Computed values

| crystal | symmetry | case | theory | result |
|---|---|---|---|---|
| SnGe2SeTe2 | P3m1, #156 | +1.5% isotropic strain within the (0001) plane | GGA-PBEsol | energy relative to the unstrained cell 3.319 meV/atom; mean in-plane stress, positive in tension 1.362 GPa |
| HfZr2Ta3N6 | Pmm2 | -1% biaxial strain in the (010) plane | PET-MAD-S 1.6 (machine-learned potential) | energy relative to the unstrained cell 3.614 meV/atom; mean in-plane stress, positive in tension -5.327 GPa |
| ThOs2Si2 | I4/mmm, #139 | uniaxial [001] strain of +3%, laterally clamped | SevenNet-0 (machine-learned potential) | energy relative to the unstrained cell 10.06 meV/atom; uniaxial stress, positive in tension 5.807 GPa |
| cubic lanthanum aluminate | - | +2.4% isotropic strain within the (001) plane | r²SCAN+rVV10 | energy relative to the unstrained cell 14.19 meV/atom; mean in-plane stress, positive in tension 8.813 GPa |
| cubic indium nitride | - | under uniaxial strain of +1% in the [111] direction | PET-OMat-S (machine-learned potential) | energy relative to the unstrained cell 0.961 meV/atom; uniaxial stress, positive in tension 1.942 GPa |
| BaFe2S4 | I4/m, #87 | uniaxial [001] strain of -1.5%, laterally clamped | MACE-MPA-0 (machine-learned potential) | energy relative to the unstrained cell 1.667 meV/atom; uniaxial stress, positive in tension -1.789 GPa |
| Ti3SiO8 | C2/m | -1% biaxial strain in the (001) plane | PET-OMat-S+D3(BJ) (machine-learned potential) | energy relative to the unstrained cell 2.292 meV/atom; mean in-plane stress, positive in tension -3.858 GPa |
| Sr2TiSnO6 | I4/m | -3% biaxial strain in the (100) plane | GGA-PBEsol | energy relative to the unstrained cell 26.08 meV/atom; mean in-plane stress, positive in tension -11.40 GPa |
| indium monoselenide | - | sheet, biaxially strained in plane by +1% | GGA-PBE | energy relative to the unstrained cell 1.330 meV/atom; mean in-plane stress, positive in tension 0.601 N/m |
| ordered PtGe0.375Si0.625 | Pm, #6 | -0.5% isotropic strain within the (001) plane | SevenNet-l3i5 (machine-learned potential) | energy relative to the unstrained cell 0.299 meV/atom; mean in-plane stress, positive in tension -0.594 GPa |
| MgCdSSe | R3m, #160 | under uniaxial strain of +0.75% in the [11-20] direction | PET-OMat-S+D3(BJ) (machine-learned potential) | energy relative to the unstrained cell 0.211 meV/atom; uniaxial stress, positive in tension 0.338 GPa |
| BaNi2PAs | P4mm, #99 | uniaxial [110] strain of +1.6%, laterally clamped | MACE-MPA-0 (machine-learned potential) | energy relative to the unstrained cell 1.810 meV/atom; uniaxial stress, positive in tension 1.846 GPa |
| stannite CZTS | - | +2.4% biaxial strain in (100), no Poisson relaxation | GGA-PBE | energy relative to the unstrained cell 10.07 meV/atom |
| Ge5Si3 | Pmm2 | -1.5% uniaxial strain along [100] | r²SCAN | energy relative to the unstrained cell 2.515 meV/atom; uniaxial stress, positive in tension -2.389 GPa |
| 4H-zinc sulfide | - | -4.5% isotropic strain within the (0001) plane | Stillinger-Weber (force field) | energy relative to the unstrained cell 49.77 meV/atom; mean in-plane stress, positive in tension -11.86 GPa |
| GaInAsSb | P3m1, #156 | +0.75% isotropic strain within the (0001) plane | PET-OMAD-S (machine-learned potential) | energy relative to the unstrained cell 0.906 meV/atom; mean in-plane stress, positive in tension 0.696 GPa |